{"formula": "Ti2PtCuAl2", "sg": "P-6m2", "case": "-2.4% [1-100] uniaxial strain", "xc": "EAM (force field)", "energy relative to the unstrained structure [meV/atom]": 2.146, "axial stress under uniaxial loading (tensile positive) [GPa]": -1.894}
{"formula": "InAl3As3P", "sg": "Amm2", "case": "sheared by +4.5% between the [100] and [001] axes", "xc": "GFN1-xTB (tight binding)", "remark": "doubtful: the cells may differ in a second way, such as a distortion that only some of them made, so their differences needn't come from the stated change", "energy relative to the unstrained structure [meV/atom]": -4.538, "shear stress τ [GPa]": 0.657}
{"formula": "K4WO5", "sg": "I4", "case": "(110) biaxial strain, ε = +1%", "xc": "r²SCAN", "energy relative to the unstrained structure [meV/atom]": 0.469, "average of the two in-plane principal stresses (tension taken as positive) [GPa]": 0.371}
{"formula": "cubic perovskite SrTaO3", "case": "(110) biaxial strain, ε = +4.5%", "xc": "PET-MAD-S 1.6 (machine-learned potential)", "energy relative to the unstrained structure [meV/atom]": 45.36, "average of the two in-plane principal stresses (tension taken as positive) [GPa]": 11.51}